Computed values

Task: estimate the transition-state theory on r2SCAN+rVV10 result for the reaction O-H* + Hf(NMe2)4 → O-Hf(NMe2)3* + HNMe2 (Hf(NMe2)4 = tetrakis(dimethylamido)hafnium) at a full inhibitor layer of butanoic acid (bound by nPrCOOH + OH* → C4H7O2* + H2O; 3.4 per nm²) on amorphous SiO$_{2}$ surface with an OH density of 4.1 nm⁻² (at a gas pressure of 10 Pa, in a 1.45 nm² simulation cell) (remark: not checked against measurements; an unconfirmed saddle; one patch of a glass that a learned potential made; the slab has a lower form; with estimated vibrations).
Answer: log10 of the net rate per site in s⁻¹, ignoring competing reactions (150 °C) -10.2, log10 of the net rate per site in s⁻¹, ignoring competing reactions (250 °C) -9.2 and log10 of the net rate per site in s⁻¹, ignoring competing reactions (350 °C) -8.6